Computed values

With MACE-MPA-0 (machine-learned potential), we obtain for ThCuPO in P4/nmm (+1% biaxial strain in the (110) plane) a mean atomic volume of 15.9 Å³/atom.

With MACE-MPA-0 (machine-learned potential), we obtain for Cs2LiYI6 in Fm-3m, cubic ([110] axis strained uniaxially by +1%) a mean atomic volume of 44.7 Å³/atom.